First-principles data

compound; space group; functional; hole effective mass (harmonic mean over directions) [mₑ]; isotropic shear modulus μ (Hill approximation) [GPa]; modulus of elasticity (Hill average) [GPa]; maximum zone-centre phonon frequency ω_max of the modelled cell [cm⁻¹]; maximum atom-resolved spin moment [μ_B]; mixing energy relative to Gd2O2S and Gd2O2Se in the P-3m1 structure [meV/atom]
monoclinic Gd4O4SeS; C2/m, #12; GGA-PBEsol; 0.712; 62.63; 159.6; 494.2; 6.852; 5.252